LaGa6 in P4/nbm
functional: r2SCAN meta-GGA
volumetric mass density: 6.50 g cm⁻³
cohesive energy: 3.40 eV/atom
D(EF): 0.17 per eV per atom